Calculated properties

## LaIr2GeP [P4/nmm], neutral P-on-Ir antisite (4-fold site), 30-atom cell
GGA-PBEsol results
near-Fermi-level density of states (DOS, window half-width ≈ 0.4 eV): 0.464 states/eV per atom

## antiperovskite SnSr3O [Pm-3m], Se(Sn), 1 in every 8 substituted
TM results
total magnetization of the cell: 0.000 μB
max. atomic spin moment ms: 0.000 μB

## Ni6Pd [R-3m]
r²SCAN results
volume per atom: 11.3 Å^3/atom

## TiCrCN [P4mm]
GGA-PBEsol results
elastic stiffness constant C13: 122.9 GPa
elastic stiffness constant C33: 589.8 GPa
elastic stiffness constant C44: 132.9 GPa
max. atomic spin moment ms: 1.881 μB
Poisson's ratio (Voigt–Reuss–Hill average): 0.248
speed of sound (longitudinal, polycrystalline): 9.358 km/s

## Ti6CSb2 [Fm-3m], (111) surface, 9.6 Å film
GGA-PBEsol results
near-Fermi-level density of states (DOS, window half-width ≈ 0.2 eV): 1.180 states/eV per atom

## PtRhMo2 [P4/mmm], neutral B(i), 32-atom host supercell, chemical potentials taken from the elemental phases
PET-OMat-S (machine-learned potential) results
formation enthalpy: 0.81 eV

## Au2IrMg3 [P4/mmm], (110) slab, film thickness 11.0 Å
r²SCAN+SOC results
theoretical band gap Eg: 0.00 eV

## RuYb2H6 [Fm-3m], neutral He(i), 36-atom host supercell, chemical potentials taken from the elemental phases
GGA-PBEsol results
formation enthalpy: 1.05 eV

## CoMgK2H6 [P-3m1]
OFR2 results
remark: doubtful: it includes the strain energy of another functional's geometry
formation energy: -0.26 eV per atom

## Fe7Mn [Cmmm]
LDA results
magnetic moment per atom: 2.04 μB/atom

## Sb6Se2Te7 [Cm]
HSEsol results
theoretical band gap Eg: 0.35 eV

## Li3NaO4 [Cm]
PBEsol+D3 results
volume per atom: 10.1 Å^3/atom